First-principles data

- Co$_{4}$Pt$_{5}$Cu (P4/mmm), +3% biaxial strain in the (001) plane: LDA electronic density of states near the Fermi level (within about 0.2 eV) 1.146 states/eV per atom, spin polarisation in the vicinity of the Fermi level -59.21 %, largest atomic spin magnetic moment 1.890 μ_B, MAE per atom (> 0 for easy axis) 0.308 meV per atom, magnetocrystalline anisotropy energy density (positive for an easy axis) 3.810 MJ/m³, local orbital moment on the most magnetic species 0.082 μ_B
- W3Mo3Ni2 (P4mm): HSE bulk modulus B 280 GPa